DFT results

[r2SCAN on r2SCAN+rVV10 geometries] amorphous HfO2 with 6.7 F atoms/nm², C atom (bonded to 2 C and O) of intact adsorbed hexafluoroacetylacetone (enol), at a coverage of 0.84/nm² (remark: one small patch, and a learned potential made the glass; the surface is metastable, as it has a lower form; a bond of the surface opens): ground-state Bader charge of C = 0.42 e, final-state Bader charge of C, including the core-hole charge = -0.54 e, Bader electrons gained by the adsorbate upon core-hole creation (overestimates the charge transfer) = 0.25
[r2SCAN on r2SCAN+rVV10 geometries] Cu(100) (clean surface), C atom (bonded to 3 H and Si; one of 3 alike) of intact adsorbed SiMe3(NMe2), at a coverage of 0.99/nm² (remark: the hole is probably overscreened in this small cell): final-state Bader charge of C, including the core-hole charge = -1.46 e, Bader electrons gained by the adsorbate upon core-hole creation (overestimates the charge transfer) = 0.36
[r2SCAN on r2SCAN+rVV10 geometries] Al2O3 (amorphous, 7.2 surface OH per nm²), C atom (in a molecule with no bond to the surface; bonded to 2 H and 2 C; one of 2 alike) of intact adsorbed (benzene)(1,3-cyclohexadiene)ruthenium, at a coverage of 0.90/nm² (remark: one small patch, and a learned potential made the glass; the surface is metastable, as it has a lower form): ground-state Bader charge of C = 0.07 e, final-state Bader charge of C, including the core-hole charge = -1.06 e, Bader electrons gained by the adsorbate upon core-hole creation (overestimates the charge transfer) = 0.06, spread of the C 1s initial-state shifts across like atoms (highest minus lowest) = 0.17 eV